Computed values

With rev-vdW-DF2, we obtain for the band of the Hf-O stretch of OH bonded to Ga and Hf (mixed with the skeletal bend at Ga bonded to two C and two O; one mode per cell) at the reacting site after the step Hf-O-H* + GaMe3 → Hf-O-GaMe2* + CH4 (earlier: HfCl4 binds at O-H and loses Cl as HCl, then H2O replaces the grafted group's Cl with OH, releasing HCl (three times)) on α-cristobalite SiO2(101) with 4.9 single silanols per nm² (1.6 nm² cell) (remark: the product may have lower forms) a mean bond length ⟨r⟩ of the stretching bonds of 2.032 Å.